Calculated properties

crystal  case  functional  remark  areal density of contacts from the film's Mg to the electrode's Ta [per nm²]  shortest length of contacts from the film's Mg to the electrode's Ta [Å]  mean length of contacts from the film's Mg to the electrode's Ta [Å]
w-Zn0.67Mg0.33O(0001) capacitor (Ta(110) electrodes, shorted, V = 0)  8 cation planes thick, ordered alloy with zigzag chains of the rarer cation, bcc Ta strained to fit the film, single domain, at the interface that the polarization points away from  r²SCAN+rVV10  not checked against measurements; an interface reacted  11.0  2.89  3.22